First-principles data

When tetragonal MnRh₅Ga₄ (space group #123) is calculated with r²SCAN, the Drude plasma energy ħΩ_p is 4.12 eV, the square root of the mean-square Fermi velocity is 6.89 ×10⁵ m/s, the ρ0 × λ is 22.1 ×10⁻¹⁶ Ω m², the lowest free-carrier plasma energy is 3.49 eV, the largest principal plasma frequency is 4.40 eV and the resistivity scaling figure of merit ρλ for the best axis is 19.6 ×10⁻¹⁶ Ω m².
We ran r²SCAN on BaPtIn2Ge (space group I4mm) and found that its Drude plasma energy ħΩ_p is 4.84 eV, its square root of the mean-square Fermi velocity is 7.33 ×10⁵ m/s, its ρ0 × λ is 15.8 ×10⁻¹⁶ Ω m², its lowest free-carrier plasma energy is 4.68 eV, its largest principal plasma frequency is 4.92 eV and its resistivity scaling figure of merit ρλ for the best axis is 14.8 ×10⁻¹⁶ Ω m².
We ran r²SCAN on Nb3Rh4Pd (space group Pmma) and found that its Drude plasma energy ħΩ_p is 3.12 eV, its square root of the mean-square Fermi velocity is 2.90 ×10⁵ m/s, its ρ0 × λ is 16.2 ×10⁻¹⁶ Ω m², its lowest free-carrier plasma energy is 2.56 eV, its largest principal plasma frequency is 3.43 eV and its resistivity scaling figure of merit ρλ for the best axis is 14.0 ×10⁻¹⁶ Ω m².
When tetragonal CaZr₂Ir₃ (space group #123) is calculated with r²SCAN, the Drude plasma energy ħΩ_p is 4.41 eV, the square root of the mean-square Fermi velocity is 5.20 ×10⁵ m/s, the ρ0 × λ is 14.7 ×10⁻¹⁶ Ω m², the lowest free-carrier plasma energy is 3.43 eV, the largest principal plasma frequency is 5.91 eV and the resistivity scaling figure of merit ρλ for the best axis is 9.44 ×10⁻¹⁶ Ω m².
We ran r²SCAN on orthorhombic Fe₅ZnAl₆ (space group #65) and found that its Drude plasma energy ħΩ_p is 2.46 eV, its square root of the mean-square Fermi velocity is 2.96 ×10⁵ m/s, its ρ0 × λ is 25.6 ×10⁻¹⁶ Ω m², its lowest free-carrier plasma energy is 2.24 eV, its largest principal plasma frequency is 2.61 eV and its resistivity scaling figure of merit ρλ for the best axis is 21.9 ×10⁻¹⁶ Ω m².
When orthorhombic ScTaRu (space group #63) is calculated with r²SCAN, the Drude plasma energy ħΩ_p is 4.11 eV, the square root of the mean-square Fermi velocity is 3.70 ×10⁵ m/s, the ρ0 × λ is 11.7 ×10⁻¹⁶ Ω m², the lowest free-carrier plasma energy is 3.02 eV, the largest principal plasma frequency is 4.85 eV and the resistivity scaling figure of merit ρλ for the best axis is 8.32 ×10⁻¹⁶ Ω m².
When hexagonal ZrPdCuAl (space group #187) is calculated with r²SCAN, the Drude plasma energy ħΩ_p is 3.53 eV, the square root of the mean-square Fermi velocity is 3.46 ×10⁵ m/s, the ρ0 × λ is 15.5 ×10⁻¹⁶ Ω m², the lowest free-carrier plasma energy is 2.44 eV, the largest principal plasma frequency is 3.96 eV and the resistivity scaling figure of merit ρλ for the best axis is 13.3 ×10⁻¹⁶ Ω m².
We ran r²SCAN on tetragonal Sr₂Rh₃PdGa₄ (space group #115) and found that its Drude plasma energy ħΩ_p is 3.83 eV, its square root of the mean-square Fermi velocity is 5.23 ×10⁵ m/s, its ρ0 × λ is 18.3 ×10⁻¹⁶ Ω m², its lowest free-carrier plasma energy is 3.02 eV, its largest principal plasma frequency is 4.18 eV and its resistivity scaling figure of merit ρλ for the best axis is 15.5 ×10⁻¹⁶ Ω m².